Calculated properties

r²SCAN+rVV10 gives Ba3SrPt [C2/m, No. 12] a volume of 51 Å³/atom. DFT-r2SCAN gives Ti2V2Mo3 [C2/m, No. 12] a shear modulus of 60.3 GPa, a Young's modulus of 161 GPa, a Poisson ratio of 0.34, a density of 7.51 g/cm³, a hydrostatic bulk modulus of 166 GPa and a universal anisotropy index of 0.77. r²SCAN+U gives Ba2ZrVO6 [I4/mmm] a bulk modulus of 166 GPa. DFT-r2SCAN gives Ba4Zn5Al [I4mm, No. 107] a nearest neighbours (Zn–Al) of 2.60 Å, a nearest neighbours (Zn–Zn) of 2.61 Å and a nearest neighbours (Ba–Zn) of 3.26 Å. r²SCAN+rVV10 gives YIrBi [F-43m] a mean Bader charge (Y) of 1.71 e, a mean Bader charge (Ir) of -1.60 e and a mean Bader charge (Bi) of -0.11 e. DFT-r2SCAN gives Hf2NbC3 [Pnma, No. 62] a wavelength (dip in reflectance) of 700 nm and a reflectance (dip in reflectance) of 29 %. DFT-r2SCAN predicts that recoil-free γ-ray resonance absorption by iridium-193 in FeRh4Ir [Pmmm, No. 47] has an isomer shift against Ir metal (Ir) of 0.66 mm/s. DFT-r2SCAN gives LaScCu2 [R-3m, No. 166] a mean Bader charge (La) of 1.27 e, a mean Bader charge (Sc) of 1.30 e and a mean Bader charge (Cu) of -1.28 e. DFT-HSE06 predicts that Rb4YNp3O12 [Im-3m, No. 229] has a computed band gap of 2.8 eV. DFT-r2SCAN predicts that Rb2PbAs2O7 [C2/c, No. 15] has a formation energy of -1.7 eV/atom. DFT-r2SCAN predicts that Ba6Sc2Ti4O17 [P63/mmc] has a formation energy of -3.5 eV/atom. r²SCAN+rVV10 predicts that C9H10Br2O [P-1, No. 2] has an electrons per atom (filled shells, Br 4p) of 5.1 and a band centre from the valence band top (filled shells, Br 4p) of -2.20 eV. DFT-r2SCAN gives LaYMgAg [F-43m, No. 216] a formation energy of -0.1 eV/atom. DFT-r2SCAN predicts that NiPt5Ag2 [I4/mmm, No. 139] has a volume of 15 Å³/atom. DFT-r2SCAN gives Y2Cu2In3 [C2/m, No. 12] a plasma frequency of 3.73 eV, a rms Fermi velocity of 5.70 ×10⁵ m/s, a resistivity times mean free path of 21.0 ×10⁻¹⁶ Ω m², a lowest plasma frequency of 3.10 eV, a highest plasma frequency of 4.02 eV and a resistivity times mean free path along best axis of 17.3 ×10⁻¹⁶ Ω m². r²SCAN+U predicts that Fe4OF6 [C2/c, No. 15] has a mean electron effective mass of 0.58 m_e. DFT-r2SCAN predicts that HfIrPt [Cmcm] has a volume of 17 Å³/atom. r²SCAN+rVV10 gives SrBi2O4 [C2/m, No. 12] an electron mass (along b) of 0.26 m_e, an electron mass (at 2° from c) of 0.48 m_e and an electron mass (at 2° from the normal to the bc plane) of 4.7 m_e. DFT-r2SCAN gives Ag7Zn3Ga2 [Fmmm, No. 69] a width of hyperbolic range of 0.00 eV and a mean interband ε2 from 800 to 2500 nm of 45. DFT-r2SCAN predicts that Y2Mg3Au4 [P-3m1, No. 164] has a states at the Fermi level per eV per atom of its element (Y 4d) of 1.09 and a states at the Fermi level per eV per atom of its element (Au 5d) of 0.063. DFT-HSE06 gives Ba6Ru3O14 [P3, No. 143] a computed band gap of 0.3 eV. r²SCAN+U shifted to the HSE06 gap predicts that TlMg4Mn6O15 [R32, No. 155] has a refractive index at long wavelengths of 2.40, an electronic permittivity of 5.75, a refractive index at 589 nm of 2.84, a birefringence at long wavelengths of 0.040, a birefringence at 589 nm of 0.144 and an onset of direct absorption at 1 per μm of 2.29 eV. r²SCAN+rVV10 predicts that PdH6C4O4 [P21/m] has a nearest neighbours (H–C) of 1.09 Å, a nearest neighbours (C–O) of 1.27 Å and a nearest neighbours (Pd–O) of 2.01 Å. DFT-r2SCAN predicts that Ba2Mg4Zn3Ga [P-4m2, No. 115] has a states at the Fermi level per eV per atom of its element (Ba 5d) of 1.13, a states at the Fermi level per eV per atom of its element (Zn 3d) of 0.004, a states at the Fermi level per eV per atom of its element (Ga 4s) of 0.038 and a states at the Fermi level per eV per atom of its element (Ga 4p) of 0.74.